Simulation summary

Pb4Sn4Se3Te5 (space group Cm), neutral Se-on-Te antisite (site 1 of 4), 32-atom cell, from the pure elements by GAM (remark: doubtful: it includes the strain energy of another functional's geometry) -> energy of formation -0.5 eV
Ti6FeGe2 (space group #189), neutral germanium monovacancy, 27-atom supercell, elemental reference states by MACE-MPA-0 (machine-learned potential) (remark: doubtful: it relaxed to a cell whose proportions differ from the given one's by over 8%) -> energy of formation 3.5 eV
NbSn2S6, neutral Nb vacancy in a sheet, 36-atom cell, from the pure elements by r2SCAN+D3(BJ)-ATM -> energy of formation 7.3 eV
La5Si2Te (space group Fmmm), neutral La vacancy (3-fold site), 32-atom cell, from the pure elements by PET-OMat-S (machine-learned potential) -> energy of formation 1.3 eV
RhPd2In4 (space group #139), neutral interstitial carbon, 28-atom supercell, elemental reference states by HSE06 (remark: doubtful: it includes the strain energy of another functional's geometry) -> energy of formation 4.3 eV
Sn3Ge3Si (space group #44), neutral interstitial silicon, 28-atom supercell, elemental reference states by PET-MAD-S 1.6 (machine-learned potential) -> energy of formation 2.6 eV
TaW5Mo2 (space group #55), neutral tungsten monovacancy (site 1 of 3), 32-atom supercell, elemental reference states by MS-B86bl (remark: doubtful: it includes the strain energy of another functional's geometry) -> energy of formation 4.2 eV
CaZn2AlSi (space group #119), neutral zinc antisite on the aluminum site, 25-atom supercell, elemental reference states by PET-OMAD-S (machine-learned potential) -> energy of formation 0.1 eV
Cs2SrCdCl6 (space group #225), neutral interstitial strontium, 30-atom supercell, elemental reference states by MACE-MPA-0 (machine-learned potential) -> energy of formation 0.1 eV
Mg3Pd4Al (space group #139), neutral aluminum antisite on the palladium site, 32-atom supercell, elemental reference states by optB86b-vdW (remark: doubtful: it includes the strain energy of another functional's geometry) -> energy of formation 1.5 eV
MnRh2TeO8 (space group P2/m), neutral O vacancy (next to 1 Mn, 1 Rh and 1 Te), 24-atom cell, from the pure elements by r2SCAN+rVV10 (remark: doubtful: it includes the strain energy of another functional's geometry) -> energy of formation 2.6 eV
Ir3Cu (space group #123), neutral copper monovacancy, in the copper-rich limit, using a cell of 32 atoms by PET-OMat-S (machine-learned potential) -> energy of formation 1.6 eV
Ca3Pt2Ni7 (space group #166), neutral nickel monovacancy (7-fold site), 36-atom supercell, elemental reference states by r2SCAN (remark: doubtful: it includes the strain energy of another functional's geometry) -> energy of formation 1.2 eV
Ti3Co5 (space group #55), neutral titanium monovacancy (10-fold site), in the titanium-rich limit, using a cell of 32 atoms by PBEsol -> energy of formation 3.0 eV
Mg2ScTaO6 (space group #146), neutral scandium monovacancy, 40-atom supercell, elemental reference states by LDA (remark: doubtful: it includes the strain energy of another functional's geometry) -> energy of formation 14.5 eV
MoCu3Se4 (space group #215), neutral copper antisite on the selenium site, 32-atom supercell, elemental reference states by HSE06 (remark: doubtful: it includes the strain energy of another functional's geometry) -> energy of formation 2.6 eV